Crystal  Symmetry  Case  Theory  Remark  Result
CaNPt  P4$_{2}$/mmc, No. 131  constrained to the BaPtN lattice  DFT-PBEsol  -  compression modulus 54 GPa
Ni$_{2}$RuSc$_{4}$Zn  R-3m, No. 166  -  MACE-MPA-0 (machine-learned potential)  -  compression modulus 101 GPa
CoS$_{4}$Ti$_{2}$  C2/m, No. 12  -  DFT-HSE06  doubtful: it includes the strain energy of another functional's geometry  heat of formation -1.20 eV per atom
CaInSn  P6$_{3}$/mmc, No. 194  external pressure of 1.5 GPa  DFT-r2SCAN  -  a-axis length 5.127 angstrom; lattice parameter c 6.873 angstrom; D$_{calc}$ 5.809 g/cm3; avg. NN distance r$_{NN}$ 3.114 angstrom; shortest bond length from Sn to its first coordination sphere 2.960 angstrom; longest Sn–X distance (X = first-shell neighbor) 3.436 angstrom